DFT results

| Compound | Space group | Case | Functional | Wavenumber of the lowest-lying optical phonon at the Brillouin zone centre (negative if imaginary) [cm^-1] |
|---|---|---|---|---|
| monoclinic Ru2Ti2CN | Pm | - | PET-OMat-S (machine-learned potential) | 152.1 |
| inverse perovskite Sc3InN | - | -2% axial strain in the [111] direction | LDA | 154.5 |